amorphous indium gallium zinc oxide with an atomic ratio of In:Ga:Zn = 1:2:1, In atom (bonded to 5 O and 1 H; to 6 O without the defect; 2.17 Å from the defect) at interstitial H (charge -1; as H on metal; nearest metals Zn at 1.6 Å, In at 2.2 Å, Ga at 2.2 Å, Ga at 3.3 Å and Zn at 3.6 Å) / r2SCAN (remark: such values missed their lab check, which had only other elements; a learned potential made the glass; usually not the lowest form at this charge; includes a lasting rearrangement of the glass) / indium-115 quadrupolar coupling C_Q: 291 MHz / electric-field-gradient (EFG) asymmetry η: 0.43
amorphous InGaZnO4 of low density (5.53 g/cm³), In atom (with a share of the trapped electrons; neighbours O at 2.09, 2.12, 2.14 and 2.23 Å; nearest metal In at 2.77 Å; 5.63 Å from the defect) at interstitial H (charge -1; as a hydroxyl; nearest metals Zn at 2.4 Å, Zn at 2.4 Å, Ga at 2.5 Å, In at 2.9 Å and Ga at 2.9 Å) / r2SCAN (remark: such values missed their lab check, which had only other elements; a learned potential made the glass; metals trap two of the electrons, and in HSE06 such forms are almost never as stable as charge +1; includes a lasting rearrangement of the glass) / indium-115 quadrupolar coupling C_Q: 396 MHz / electric-field-gradient (EFG) asymmetry η: 0.29